Calculated properties

FeMn (Pm-3m) was studied in rev-vdW-DF2, where its density of states within about 0.2 eV of the Fermi level equals 1.203 states/eV per atom, its mean Fermi velocity equals 2.992 10⁵ m/s, its spin polarisation near the Fermi level equals 52.61 % and its largest spin moment on one atom equals 1.610 μB.

Ni3As (No. 194) was studied in AM05, where its density of states within about 0.2 eV of the Fermi level equals 0.933 states/eV per atom.

cubic CaRuO3 was studied in r2SCAN, where its density of states within about 0.2 eV of the Fermi level equals 0.983 states/eV per atom and its largest spin moment on one atom equals 0.001 μB.

CdGa2As2 (No. 65) was studied in r2SCAN+D3(BJ), where its density of states within about 0.2 eV of the Fermi level equals 0.360 states/eV per atom.

Within r2SCAN, Ti4NbN5 (No. 12) (+2% [100] uniaxial strain) is found to have a density of states within about 0.2 eV of the Fermi level of 0.424 states/eV per atom.

Within RPBE, FeTi2S2Se2 (No. 12) (at 5 GPa) is found to have a density of states within about 0.2 eV of the Fermi level of 0.505 states/eV per atom.

Within LDA, PdPtSe2 (C2/m) (on the lattice of PdPtTe2) is found to have a density of states within about 0.2 eV of the Fermi level of 0.612 states/eV per atom.

Within PBE, AuCuSn8 (C222) (-1% uniaxial strain along [010]) is found to have a density of states within about 0.2 eV of the Fermi level of 0.435 states/eV per atom.

rock-salt InSb (Fm-3m) (+1% biaxial strain in the (001) plane) was studied in r2SCAN, where its density of states within about 0.2 eV of the Fermi level equals 0.617 states/eV per atom, its mean Fermi velocity equals 9.707 10⁵ m/s, its energy relative to the unstrained cell equals 2.155 meV/atom and its mean in-plane stress, positive in tension equals 1.145 GPa.

BaHfInSn2 (No. 65) was studied in PW91, where its density of states within about 0.2 eV of the Fermi level equals 0.655 states/eV per atom.

Within PBEsol, Pt2Pb7Sn (Cm) (remark: doubtful: the k-mesh, or the interpolation on it, may be too coarse) is found to have a density of states within about 0.2 eV of the Fermi level of 0.533 states/eV per atom.

Within r2SCAN, ZrReS3Te (No. 156) ((0001) in-plane biaxial strain of +1.2%) is found to have a density of states within about 0.2 eV of the Fermi level of 0.704 states/eV per atom.

L12 TaCo3 (No. 221) was studied in SCAN, where its density of states within about 0.2 eV of the Fermi level equals 0.630 states/eV per atom and its mean Fermi velocity equals 3.229 10⁵ m/s.

HfWN2 (No. 187) ((0001) in-plane biaxial strain of +1.5%) was studied in PBE, where its density of states within about 0.2 eV of the Fermi level equals 0.323 states/eV per atom and its mean Fermi velocity equals 2.783 10⁵ m/s.

Pt (No. 225) was studied in SCAN, where its density of states within about 0.2 eV of the Fermi level equals 1.616 states/eV per atom and its mean Fermi velocity equals 4.514 10⁵ m/s.

GaAlNAs (P3m1) (on the lattice of GaAlNP) was studied in LDA, where its density of states within about 0.2 eV of the Fermi level equals 0.100 states/eV per atom.